Calculated properties

RPBE-D3//r2SCAN+rVV10 gives XeF2 adsorbed on hydroxylated monoclinic HfO2(-111), with 2.3 terminal OH and 2.3 bridging OH per nm² (coverage 0.76 per nm², reacted: split into Xe (on Hf) and 2 × F (on Hf), 2 Xe-F bonds opened) (remark: not checked against measurements; other products may be lower) a reactive adsorption energy E_ads vs. gas-phase adsorbate (more negative = stronger binding) of -2.84 eV.

ωB97M-V//ωB97X-D3(BJ) predicts that the gas-phase DEA reaction CrCl4 + e⁻ → CrCl3⁻ + Cl (remark: not checked against measurements; unsure, as CCSD(T) disagrees) has a minimum energy thermochemically required for the reaction at 0 K of -1.58 eV.

scalar-relativistic ωB97M-V gives an isolated Rb⁰–Pt⁰ atom pair (CM-frame energies, classical scattering off the repulsive wall of the lowest electronic state found) (remark: not checked against measurements) a diffusion cross-section Q⁽¹⁾ at E = 100 eV of 5.00 Å², a diffusion cross-section Q⁽¹⁾ at E = 300 eV of 3.30 Å², a diffusion cross-section Q⁽¹⁾ at E = 1000 eV of 1.91 Å² and a diffusion cross-section Q⁽¹⁾ at E = 3000 eV of 1.05 Å².

LAK on r2SCAN geometries predicts that an O atom (bonded to 1 In and 2 Ga; 2.95 Å from the defect) at an O vacancy holding one H (charge +1; as H on metal; the missing O was bonded to 1 In, 1 Ga and 1 Zn; nearest metals Ga at 1.7 Å, Zn at 2.1 Å, In at 2.1 Å, In at 3.6 Å and In at 3.8 Å) in amorphous InGaZnO_x (In/Ga/Zn molar ratio 2/1/1) (remark: such values missed their lab check; a learned potential made the glass) has a nuclear quadrupole coupling constant C_Q of ¹⁷O of 4.29 MHz.